With r²SCAN, we obtain for BaYNiS3 (Cmcm, No. 63) a net magnetic moment μ of 0.00 μ_B/atom.

With r2SCAN+U, we obtain for LiNpSn2Br8 (P2/m, No. 10) a μ0M of 0.11 T.

With r²SCAN, we obtain for TiNi5As (P4/mmm, No. 123) (remark: metallic, and in good metals electrons carry most of the heat) a Pugh's ratio B/G of 2.80, a longitudinal elastic wave velocity (vl) of 5.84 km s⁻¹, a shear-wave speed cs of 2.88 km s⁻¹, a vm of 3.23 km s⁻¹, a θ_Debye of 417 K and a lower limit of lattice thermal conductivity of 1.2 W m-1 K-1.

Calculations on Sr6MgW4O18 (P1, No. 1) with r2SCAN+U yield a dNN(W–O) of 1.78 angstrom, a dNN(Mg–O) of 2.00 angstrom and a dNN(Sr–O) of 2.34 angstrom.